Calculated properties

1. gas-phase reaction HfCl4 + C6H5OH → Hf(OC6H5)Cl3 + HCl, second reactant: a molecular model of a phenolic hydroxyl; surface modeled: an oxidised carbon mask, or a resist: r2SCAN-D4//ωB97X-D3(BJ) (remark: not checked against measurements) enthalpy change of the reaction at 298 K 4.7 kJ mol⁻¹
2. tetragonal WSi2 (I4/mmm, #139), H atoms randomly occupying interstitial sites, concentration of 3.2 per 100 host sites: PBEsol density 9.88 g/cm³, volumetric strain with respect to the ideal crystal with an equal number of sites (error bar of at least 0.5 percentage points) 0.8 %
3. amorphous multicomponent oxide with In, Ga and Zn cations in a mole ratio of 10:1:1, O atom (bonded to 4 In at 2.13 to 2.24 Å), defect-free, melt-quenched sample 4: r2SCAN with semicore states (remark: such values missed their lab check; a learned potential made the glass) ¹⁷O NMR quadrupolar coupling parameter C_Q -0.89 MHz
4. gas-phase reaction AlFI2 → AlF + I2: PBE0-D3(BJ) (remark: not checked against measurements) reaction enthalpy Δ_rH at T = 298 K 331.1 kJ mol⁻¹, entropy change of the reaction at 298 K and 1 bar 127 J/(mol K)
5. aqueous complexation reaction [Cr(H2O)6]³⁺ + H3SiO4⁻ = [Cr(H3SiO4)(H2O)5]²⁺ + H2O, ligand, in any protonation state: silicate: ωB97M-V/C-PCM//B3LYP-D4 with no outer waters (remark: the same calculation in ωB97M-V/SMD missed its lab check) log₁₀ K_bind (25 °C) 31.7
6. oxygen vacancy in a metal-insulator-metal structure with amorphous Al2O3 and Ru(0001) electrodes, d = 2.1 Å from the electrode's outermost plane, interface 1, 2 Al + 1 Ru coordination, 10.5×10¹³ cm^-2: PBEsol (remark: one site in one model; not checked against measurements) E_f at the electrode's E_F (O2 molecule reference) 3.68 eV, energy to transfer this site's O into an inner interstitial site of the electrode (negative if energetically favourable) 4.55 eV, O transfer energy from this site to the nearer interface (negative = favourable) 0.72 eV
7. wurtzite AlN with Lu on 16.7% of the cation sites, (0001) film at -2% biaxial strain, one quasi-random Al40Lu8N48 cell: r2SCAN (remark: not checked against measurements) longitudinal bulk acoustic wave velocity along the c axis, open circuit 8.49 km s⁻¹
8. PF3 adsorbed on O-precovered Mo(110) with 6.8 O atoms per nm², slab cell with a surface area of 1.75 nm²: optB88-vdW//rev-vdW-DF2 (remark: the same calculation in rev-vdW-DF2 missed its lab check on clean surfaces; the clean surface's cell may differ in width) change in adsorbate binding energy from the clean surface (positive = weakened, negative = strengthened) 0.12 eV
9. NCO⁻ formation by electron attachment to gas-phase HNCO with loss of a neutral hydrogen atom, parent molecule: isocyanic acid: ωB97M-V//ωB97X-D3(BJ) (remark: not checked against measurements) thermochemical threshold E_th(0 K) 1.22 eV
10. LaF3(0001) surface, reaction La* + 3 F* + 3 H(Me2amd)(g) → La vacancy + La(Me2amd)3(g) + 3 HF(g) (Me2amd = N,N'-dimethylacetamidinate) at a top La atom (originally bonded to 9 F), 1.33 nm² slab cell: HSE06-D3(BJ)//r2SCAN+rVV10 (remark: r2SCAN+rVV10 missed its lab check on which materials etch) overall ΔE per removed atom 7.39 eV
11. tetragonal (P42/nmc) ZrO2 with Sr on 3.12% of the cation sites and compensating vacancies on 1.56% of the O sites, stress-free, one quasi-random Zr31SrO63 cell: r2SCAN+rVV10 density 6.020 g/cm³, effective polar optical phonon frequency 198 cm⁻¹
12. gamma′-Ni3Al (Pm-3m): optB88-vdW//rev-vdW-DF2 ΔE_f -0.4 eV atom⁻¹; vs measured: formation enthalpy = -153.1 kJ/mol, or -0.3967 eV/atom
13. the second transition state in the aqueous cleavage of the Si-N bond of Si(NH2)2-NH in the ring Si(NH2)2NH(SiH2NH) (a cluster model of silicon nitride) by OH⁻, 3 further explicit waters, etchant at 1 mol/L, associative path; at this point: Si-N breaks and H transfer: ωB97M-V/SMD//B3LYP-D4 Wiberg index of the scissile Si–N bond to the leaving group 0.40, intrinsic atomic orbital partial charge on the central silicon atom 1.71 e, IAO charge on the leaving N -1.09 e
14. gas-phase reaction GaMe2(OiPr) + H2O → GaMe(OH)(OiPr) + CH4: transition-state theory on CCSD(T)//PBE0-D3(BJ) (remark: not checked against measurements; the barrier from the reactants' complex may be much higher) log10 of the pseudo-first-order rate constant in s⁻¹ at 100 Pa of co-reactant and 200 °C -5.7, log10 of the pseudo-first-order rate constant in s⁻¹ at 100 Pa of co-reactant and 300 °C -4.3, log10 of the pseudo-first-order rate constant in s⁻¹ at 100 Pa of co-reactant and 400 °C -3.3
15. C (Fd-3m), vacancy of C, charge -1, spin 3/2, about Td symmetry, nucleus: C with 4 C at 1.50 to 1.55 Å, 1.5 Å from the atom with the most spin, mean of 12 alike: HSE06 principal ¹³C hyperfine coupling constant of smallest magnitude -4.40 MHz, ¹³C hyperfine principal value A_2 (intermediate in magnitude) -6.50 MHz, largest-magnitude principal component of the carbon-13 HFC tensor -6.80 MHz, core contribution to A_iso(¹³C) 0.62 MHz
16. B substituted for one Mo atom 2.3 Å beneath the Mo/Si-terminated tetragonal MoSi2(110) surface, B shifts off the site during geometry optimization: rev-vdW-DF2 (remark: this method missed its lab check on pure metals; metastable, as the impurity lies lower away from the site; reference state: metastable, as the impurity lies lower away from the site) E_segr from a like site at 4.6 Å depth to this site (negative if exothermic) -0.91 eV